Calculated properties

Within r²SCAN+rVV10, the band of the symmetric C-H stretch of CH3 bonded to N (5 modes per cell) at the reacting site after the step O-H* + Hf(NMe2)4 → O-Hf(NMe2)3* + HNMe2 on AlN(10-10) with all Al on-top sites singly occupied by OH and all N on-top sites by H (slab model with a cell area of 0.9 nm²) (remark: noisy force constants; the product may have lower forms) is found to have a Cartesian interatomic force constant along the bond of 26.6 eV/Å².